Q: What does r2SCAN with HSE06 band edges give for MgAs4 [P41212]?
A: The p-type doping limit above the VBM is -0.52 eV and the n-type doping limit below the CBM is -0.16 eV.

Q: What does r2SCAN+rVV10 with HSE06 band edges give for Ba2Sr3As4 [P21/c, no. 14]?
A: The p-type doping limit above the VBM is -0.31 eV.

Task: estimate the r2SCAN with HSE06 band edges result for Te2O5 [P21, no. 4].
Answer: p-type doping limit above the VBM 0.99 eV and n-type doping limit below the CBM 0.10 eV

Task: estimate the r2SCAN+rVV10 with HSE06 band edges result for CdZnSe2 [I-42d, no. 122].
Answer: p-type doping limit above the VBM -0.34 eV and n-type doping limit below the CBM -0.50 eV

Q: What does r2SCAN with HSE06 band edges give for LaMg2NbN4 [Pmn21, no. 31]?
A: The p-type doping limit above the VBM is 1.28 eV and the n-type doping limit below the CBM is 0.38 eV.

Task: estimate the r2SCAN with HSE06 band edges result for LiNbO3-type ZnGeO3.
Answer: p-type doping limit above the VBM 1.80 eV and n-type doping limit below the CBM -0.12 eV

Q: What does r2SCAN+rVV10 with HSE06 band edges give for RhTe6I3 [R-3c]?
A: The p-type doping limit above the VBM is -0.02 eV.

Task: estimate the r2SCAN with HSE06 band edges result for Li4P2S6 [P-3m1].
Answer: p-type doping limit above the VBM -0.05 eV and n-type doping limit below the CBM 1.40 eV

Task: estimate the r2SCAN+rVV10 with HSE06 band edges result for AgCuCdSnSe4 [I-4, no. 82] (remark: only lower bounds).
Answer: p-type doping limit above the VBM 0.24 eV and n-type doping limit below the CBM -0.02 eV

Q: What does r2SCAN with HSE06 band edges give for KNaSmTaO5 [P4/nmm, no. 129] (remark: only lower bounds)?
A: The p-type doping limit above the VBM is 1.19 eV and the n-type doping limit below the CBM is 0.25 eV.

Q: What does r2SCAN+rVV10 with HSE06 band edges give for BaSb2Se4 [P21/c]?
A: The p-type doping limit above the VBM is -0.13 eV and the n-type doping limit below the CBM is 0.43 eV.

Task: estimate the r2SCAN with HSE06 band edges result for Zn2Sn2As3N [C2, no. 5].
Answer: p-type doping limit above the VBM -0.09 eV and n-type doping limit below the CBM -0.49 eV